| crystal | symmetry | functional | result |
|---|---|---|---|
| Mg-Ir-Pd-In compound Mg₄IrPdIn₂ | No. 187 | r2SCAN | mass per unit volume 6.644 g/cc; average nearest-neighbor distance 2.718 Å; a-axis length 4.621 Å; lattice constant c 8.454 Å; average distance from the Pd site to its 11 nearest neighbors 2.908 Å |
| Sn5Ge3Si2 | Cm | HSE06 | calculated Eg^dir 0.422 eV; harmonic mean of the directional hole effective masses 0.055 m_e |